We ran r2SCAN meta-GGA on ZrSn [Cmcm] (remark: doubtful) and found that its average v_F is 3.722 10⁵ m/s.
We ran r2SCAN meta-GGA on LuAuF6 [R-3] (on the lattice of YAuF6) (remark: doubtful: it relaxed to a cell whose proportions differ from the given one's by over 8%) and found that its DOS within ~0.2 eV of E_F is 1.041 states/eV per atom.
We ran r2SCAN meta-GGA on 3R-YCuO2 (+4.5% shear strain between [11-20] and [1-100]) and found that its wavenumber of the lowest-lying optical phonon at the Brillouin zone centre (negative if imaginary) is 122.2 cm-1.
We ran DFT (PBEsol) on Mg2HfGe3O10 [Cm] and found that its average electron effective mass is 0.39 m0.
We ran r2SCAN meta-GGA on Na3HF2 [Immm] (+0.8% uniaxial strain along [001]) and found that its energy relative to the unstrained structure is 0.171 meV/atom and its uniaxial stress (tension positive) is 0.546 GPa.
When Ba3As5PN8O6 [P1] is calculated with DFT (PBEsol) (remark: doubtful: the cell isn't fully relaxed), the ε_s is 13.6.
We ran r2SCAN+rVV10 on AlSiS [R-3m] (at 1 GPa) and found that its calculated E_gap is 1.03 eV.
When Ga5P3As2 [Imm2] is calculated with DFT (PBEsol), the formation energy per atom is -0.36 eV/atom.
When ScIn3GaN5 [R3m] is calculated with r2SCAN meta-GGA, the formation energy per atom is -0.50 eV/atom.
We ran r2SCAN meta-GGA on strontium carbonate (SrCO3) [R3m] and found that its wavenumber of the lowest-lying optical phonon at the Brillouin zone centre (negative if imaginary) is 138.6 cm-1, its mean high-frequency relative permittivity is 2.717, its polarization-averaged long-wavelength refractive index is 1.648 and its optical birefringence (extraordinary minus ordinary) is -0.185. In experiments on SrCO3 (aragonite type, Pnma), the refractive index is 1.62 (average over the principal directions). In experiments on SrCO3 (strontianite, Pnma), the size of the birefringence is 0.148 (at 589 nm, gamma minus alpha).
When Nb2SbAu9 [P-3m1] is calculated with rVV10 (remark: doubtful: it includes the strain energy of another functional's geometry), the formation energy per atom is 0.18 eV/atom.
When Ta2Ni2Sn [Cmmm] (on the lattice of Zr2Ni2Sn) is calculated with DFT (PBEsol), the DOS within ~0.2 eV of E_F is 1.016 states/eV per atom.
We ran PET-OMat-S (machine-learned potential) on Sc3ZnGa2 [P4/mmm] (remark: without LO-TO splitting) and found that its highest Γ-point phonon frequency is 216 cm-1.
We ran DFT-LDA on L12 VNi3 [Pm-3m] and found that its magnetic moment per atom is 0.27 Bohr magnetons per atom.
When ordered AlP0.75As0.25 [P-4m2] (-1% biaxial strain in the (001) plane) is calculated with GFN1-xTB (tight binding) (remark: without LO-TO splitting), the highest Γ-point phonon frequency is 428 cm-1.
We ran SevenNet-l3i5 (machine-learned potential) on BaLiCu2 [R3m] and found that its V/N is 23.6 Å^3/atom.
We ran DFT (PBEsol) on ordered Si0.5Ge0.5 [P3m1] (+4.5% biaxial strain in the (0001) plane) and found that its calculated E_gap is 0.00 eV. Experiment gives Si0.5Ge0.5 (alloy, amorphous) an optical gap of 1.45 eV (film, hydrogenated a-Si,Ge:H, about 50 at.% Ge, glow discharge, Tauc plot).
When C2N2 [Pbca] (at 1 GPa) is calculated with RS-DDH, the calculated direct band gap is 8.063 eV.
We ran r2SCAN meta-GGA on BeP [C2/m] and found that its mass per unit volume is 2.707 g/cm^3, its average nearest-neighbor distance is 2.196 Å, its a is 9.484 Å, its lattice parameter b is 3.221 Å, its c is 3.413 Å and its lattice parameter β (conventional cell) is 109.7 degrees.
We ran r2SCAN meta-GGA on Cs6OSe2 [P-3m1] and found that its mean high-frequency relative permittivity is 3.949, its polarization-averaged long-wavelength refractive index is 1.987 and its optical birefringence (extraordinary minus ordinary) is 0.011.
When Cd3Se2Te [I-4m2] is calculated with DFT (PBEsol), the hole effective mass (harmonic mean over directions) is 0.119 m0.
We ran DFT-LDA on GaAl2N3 [C222] and found that its formation energy per atom is -1.35 eV/atom.
We ran DFT (PBEsol) on Li3NbTe4 [P-43m] and found that its hole effective mass (harmonic mean over directions) is 1.132 m0, its G_VRH is 2.99 GPa, its isotropic Young's modulus in the Voigt–Reuss–Hill (VRH) scheme is 7.93 GPa, its c11 is 20.12 GPa and its c12 is 1.52 GPa.
We ran r2SCAN meta-GGA on Sn4SSe3 [R-3m] and found that its V/N is 26.6 Å^3/atom.
We ran PET-MAD-S 1.6 (machine-learned potential) on WZ aluminum arsenide (+2.4% uniaxial strain along [0001]) and found that its lattice thermal conductivity at 300 K, averaged over x, y and z is 83.53 W/mK, its lattice thermal conductivity perpendicular to the c axis at 300 K is 82.95 W/mK, its lattice thermal conductivity κ_L along c at 300 K is 84.69 W/mK and its κ_l,avg (300 K, no isotope scattering) is 83.53 W/mK. In the lab, unstrained AlAs (F-43m) shows a thermal conductivity of 84 W/(m K) (bulk, approximate value). In the lab, unstrained AlAs (zincblende, F-43m) shows a thermal conductivity of 0.91 W/(cm K) (300 K).
We ran SevenNet-l3i5+D3(BJ) (machine-learned potential) on hafnium disulfide (HfS2) [R-3m] (+1% uniaxial strain along [0001]) and found that its V/N is 22.2 Å^3/atom.
We ran r2SCAN meta-GGA on WMoRu5Rh [Amm2] and found that its V/N is 14.0 Å^3/atom.
When Ba2LaTaO6 [R-3] (+2.4% biaxial strain in the (10-10) plane) is calculated with DFT (PBEsol), the wavenumber of the lowest-lying optical phonon at the Brillouin zone centre (negative if imaginary) is 50.11 cm-1.
When Pd2AuCu [P4/mmm] is calculated with r2SCAN+SOC, the DOS within ~0.2 eV of E_F is 0.683 states/eV per atom.
We ran PET-OMat-S (machine-learned potential) on ScGaAl2N4 [Pm] and found that its wavenumber of the lowest-lying optical phonon at the Brillouin zone centre (negative if imaginary) is 161.9 cm-1.
We ran TASK on Cs2GeClBr5 [I4mm] (remark: doubtful) and found that its hole effective mass (harmonic mean over directions) is 1.743 m0.
When Sr2Ru4Ge2AsP [Amm2] (-2% biaxial strain in the (100) plane) is calculated with r2SCAN meta-GGA, the a is 6.011 Å, the lattice parameter b is 5.839 Å, the c is 10.41 Å, the mass per unit volume is 7.548 g/cm^3, the average nearest-neighbor distance is 2.522 Å and the d_min(Ge–first shell) is 2.421 Å.